Computed values

We ran vdW-DF-C09 on the yttrium aluminum chloride YAlCl6 (No. 5) (remark: doubtful) and found that its me* is 1.67 m₀.
We ran SevenNet-l3i5 (machine-learned potential) on the magnesium aluminum tin oxide MgAl2SnO6 (No. 146) and found that its frequency of the lowest Γ-point optical mode (negative values denote imaginary frequencies) is 202.5 cm^-1.
When Sr2CoB2O6 (C2/m) is calculated with DFT-PBEsol, the largest on-site spin moment is 2.587 μ_B, the electronic density of states near the Fermi level (within about 0.4 eV) is 0.346 states/eV per atom and the spin polarization P close to the Fermi level is -98.45 %.
When scheelite-type ErAsO4 is calculated with r2SCANh, the largest on-site spin moment is 2.978 μ_B.